Calculated properties

Within r²SCAN, a Ga atom (neighbours O at 1.83, 1.83, 1.83 and 1.89 Å; nearest metal Zn at 2.73 Å; 3.57 Å from the defect) at interstitial H (charge +1; as a hydroxyl; nearest metals Ga at 2.2 Å, Ga at 2.4 Å, Ga at 2.6 Å, Ga at 3.1 Å and Zn at 3.3 Å) in amorphous oxide of Ga and Zn in the atomic ratio 2:1 (remark: not checked against measurements; a learned potential made the glass; without the cell's charged background, about 0.2 eV higher per unit of positive charge; with the core hole its sign may differ) is found to have an initial-state Ga 1s binding energy relative to the average for gallium in the defect-free film of -0.18 eV and an initial-state Ga 1s core-level shift (CLS) from the same atom's binding energy in the pristine structure of -0.40 eV.

Within r²SCAN, a Ga atom (neighbours O at 1.85, 1.87, 1.93 and 2.02 Å; H at 1.72 Å; nearest metal Ga at 2.89 Å; 1.72 Å from the defect) at interstitial H (charge -1; as H on metal; nearest metals Ga at 1.7 Å, In at 1.9 Å, Ga at 3.0 Å, Ga at 3.3 Å and In at 3.3 Å) in amorphous oxide of In and Ga in the atomic ratio 1:2 (remark: not checked against measurements; a learned potential made the glass; usually not the lowest form at this charge; without the cell's charged background, about 0.2 eV higher per unit of positive charge; with the core hole its sign may differ) is found to have an initial-state Ga 1s binding energy relative to the average for gallium in the defect-free film of 0.12 eV and an initial-state Ga 1s core-level shift (CLS) from the same atom's binding energy in the pristine structure of -0.01 eV.

Within r²SCAN, a Ga atom (neighbours O at 1.82, 1.84, 1.84 and 1.86 Å; nearest metal Ga at 2.94 Å) in amorphous indium gallium zinc oxide with an atomic ratio of In:Ga:Zn = 1:3:2 (defect-free, quenched sample 8) (remark: not checked against measurements; a learned potential made the glass) is found to have an initial-state Ga 1s binding energy relative to the average for gallium in the defect-free film of -0.29 eV.

A Ga atom (neighbours O at 1.92, 1.93, 2.00 and 2.09 Å; H at 1.56 Å; nearest metal Ga at 2.92 Å; 1.56 Å from the defect) at an O vacancy with one H 3.0 Å away (charge -1; as H on metal; the missing O was bonded to 3 Ga; the metals nearest to the vacant site are Ga at 1.0 Å, Ga at 1.8 Å, Ga at 2.5 Å, Ga at 3.0 Å and Ga at 3.2 Å) in am-Ga2O3 was studied in r²SCAN (remark: not checked against measurements; a learned potential made the glass; metals trap two of the electrons; includes a lasting rearrangement of the glass; without the cell's charged background, about 0.2 eV higher per unit of positive charge; with the core hole its sign may differ), where its initial-state Ga 1s binding energy relative to the average for gallium in the defect-free film equals -0.56 eV and its initial-state Ga 1s core-level shift (CLS) from the same atom's binding energy in the pristine structure equals -0.56 eV.

A Ga atom (bonded to 4 O; 2.70 Å from the defect) at interstitial H (charge +1; as a hydroxyl; nearest metals Ga at 2.3 Å, Ga at 2.4 Å, Ga at 2.7 Å, Ga at 2.9 Å and Ga at 3.0 Å) in amorphous oxide of Ga and Zn in the atomic ratio 5:1 was studied in r²SCAN (remark: not checked against measurements; a learned potential made the glass; without the cell's charged background, about 0.2 eV higher per unit of positive charge; with the core hole its sign may differ), where its initial-state Ga 1s binding energy relative to the average for gallium in the defect-free film equals 0.22 eV and its initial-state Ga 1s core-level shift (CLS) from the same atom's binding energy in the pristine structure equals -0.03 eV.